Computed values

formula, case, theory, result
Co substituting for Si at the Σ3 (112)[1-10] symmetric tilt grain boundary in fluorite CoSi2, 0.96 solute atoms per nm², DFT-r2SCAN, "shortest Co-Si distance 2.32 Å; shortest Co-Co distance 2.37 Å; Bader charge of the Co solute 0.08 e; expansion normal to the boundary, relative to the clean one -0.03 Å"
Co occupying Si sites at the (011) twin plane in C54 TiSi2, "3.53 solute atoms per nm², with a the shortest axis and c the longest", DFT-r2SCAN, "shortest Co-Si distance 2.32 Å; shortest Co-Ti distance 2.52 Å; Bader charge of the Co solute -0.46 e; expansion normal to the boundary, relative to the clean one -0.03 Å"